Simulation summary

According to PBE0, ordered In₀.₅Al₀.₂₅Ga₀.₂₅Te (P1) has a calculated smallest direct gap of 1.210 eV.